Simulation summary

We ran OFR2 on IrO2 (P42/mnm) and found that its DOS within ~0.4 eV of EF is 0.478 states/eV per atom.
When CrLaOSe2 (C2/m, monoclinic) is calculated with MS-PBEl, the DOS within ~0.4 eV of EF is 0.061 states/eV per atom, the degree of spin polarisation around EF is 66.19 % and the largest atomic spin magnetic moment is 2.993 μB.